Calculated properties

When the reaction CH3CH(CH3)NC(CH3)N* → CH3CH(CH3)NCCH3* + N* on Al-terminated θ-CuAl2(001) is calculated with r2SCAN+rVV10//rev-vdW-DF2 (remark: the same calculation in rev-vdW-DF2 missed its lab check), the transition-state energy relative to the adsorbed reactant is 1.15 eV.